DFT results

- PtNi3 [C2/m], +2% uniaxial strain along [010], other dimensions held: PBE net magnetic moment 0.6 μB per atom [observed: unstrained Ni0.75Pt0.25 (alloy): saturation moment per atom = 0.44 μB]
- Co7Ni [Pmm2], +1.5% biaxial strain in the (001) plane: LDA net magnetic moment 1.5 μB per atom
- Fe2AsI, sheet, +1% uniaxial strain in its plane, at right angles to a shortest lattice vector, other dimensions held: PBE net magnetic moment 1.3 μB per atom
- Ti6Co3Al7 [Pmm2], at 15 GPa: WC net magnetic moment 0.0 μB per atom
- Ta4OsFe2Ir [R-3m], -3.6% strain along the [0001] axis, no transverse cell relaxation: PBE net magnetic moment 0.4 μB per atom
- RuNbO4 [P21/c]: LAK net magnetic moment 0.2 μB per atom
- Li3Ni4O4F3 [I4/mmm]: PBE+U net magnetic moment 0.0 μB per atom
- CoPt3Ni2Si3 [I-4m2]: AM05 net magnetic moment 0.0 μB per atom
- RbK2Mn2F7 [I4/mmm], (001)-plane biaxial strain: +0.5%: PBE (remark: not the ground state) net magnetic moment 0.8 μB per atom
- Sr2ZrFeO6 [Fm-3m]: LAK net magnetic moment 0.2 μB per atom
- SrFe2HfO6 [R3], (0001)-plane biaxial strain: +3%: r2SCAN net magnetic moment 0.0 μB per atom
- TiV3O6 [R3]: HSEsol net magnetic moment 0.1 μB per atom
- ReMoSSe3 [P3m1]: HSE06 net magnetic moment 0.2 μB per atom
- Ni3Al (trinickel aluminide) [P-3m1]: PBE net magnetic moment 0.0 μB per atom [observed: Ni3Al (L12, Pm-3m): saturation moment per atom = 0.0575 μB]
- CuNi2O3 [P-3m1]: PBE net magnetic moment 0.5 μB per atom
- Ni (nickel) [Fm-3m], (001)-plane biaxial strain: -0.75%: WC net magnetic moment 0.6 μB per atom [observed: unstrained Ni (fcc, Fm-3m): saturation moment per atom = 0.61 μB (0 K)]
- TiVO4 [Pc], +2.25% biaxial strain parallel to (001), zero out-of-plane strain: PBE net magnetic moment 0.2 μB per atom
- Fe3CoPtNi [P4mm]: r2SCAN net magnetic moment 2.0 μB per atom
- HfTiV2O8 [Pm], +2.4% biaxial strain in the (010) plane: HSE03 net magnetic moment 0.2 μB per atom
- Sr2CoWS6 [Fm-3m]: PBE net magnetic moment 0.1 μB per atom
- CaFe2TiO6 [R3]: PBEsol net magnetic moment 0.0 μB per atom
- Mg2Nb2VO8 [C2/c]: PBE+U net magnetic moment 0.0 μB per atom
- Fe4SnGe7 [Amm2], -1% biaxial strain in the (100) plane: PBE net magnetic moment 0.4 μB per atom
- MgPtVO4 [Imma]: r2SCAN net magnetic moment 0.3 μB per atom